* entrance-channel complex of the gas-phase ZrF$_{4}$ + H$_{2}$O$_{2}$ → Zr(OOH)F$_{3}$ + HF protolysis, singlet spin state: ωB97X-D3(BJ) Zr-F distance (bond that the reaction breaks) 1.95 Å, Zr-F Mayer bond order (bond that the reaction breaks) 0.78, H-O distance (bond that the reaction breaks) 0.98 Å, H-O Mayer bond order (bond that the reaction breaks) 0.94, Zr-O distance (bond that the reaction forms) 2.41 Å, Zr-O Mayer bond order (bond that the reaction forms) 0.26